Task: estimate the hybrid DFT (HSE06) result for PbHg2S3 (P3m1) (on the lattice of PbCd2S3).
Answer: conduction-band effective mass 0.21 m_0

Task: estimate the AM05 result for hexagonal LiO (P63/mmc).
Answer: conduction-band effective mass 0.89 m_0

Task: estimate the rMS-RPBEl result for hexagonal Be₃N₂ (P6₃/mmc).
Answer: conduction-band effective mass 0.34 m_0

Task: estimate the TASK result for tetragonal Ba₂CdO₃ (I4/mmm).
Answer: conduction-band effective mass 0.50 m_0

Q: What does PBEsol+D3(BJ) give for O (C2/m) (at 6 GPa)?
A: The conduction-band effective mass is 1.16 m_0.

Task: estimate the mBJ result for tetragonal Na₅CuO₂Te (P4/mmm) (+2.4% shear, axes [100] and [001]).
Answer: conduction-band effective mass 0.84 m_0

Task: estimate the DFT (r2SCAN) result for hexagonal CsYbSe₂ (P6₃/mmc).
Answer: conduction-band effective mass 0.46 m_0

Task: estimate the TASK result for rhombohedral CsBiSSe (R3m) ((0001)-plane biaxial strain: -1.6%).
Answer: conduction-band effective mass 0.28 m_0

Task: estimate the DFT (PBEsol) result for monoclinic Ag₂HfSe₃ (C2/m) (remark: doubtful).
Answer: conduction-band effective mass 0.43 m_0

Q: What does DFT (PBEsol) give for triclinic BaCaZnSe₃ (P1) (P1 ordering, 67% unlike pairs) (remark: doubtful)?
A: The conduction-band effective mass is 0.23 m_0.

Task: estimate the r²SCAN+rVV10 result for CTe2 (P42/mnm).
Answer: conduction-band effective mass 0.61 m_0

Task: estimate the TASK result for cubic PbTi₂SnO₆ (Fm-3m) (remark: doubtful).
Answer: conduction-band effective mass 0.74 m_0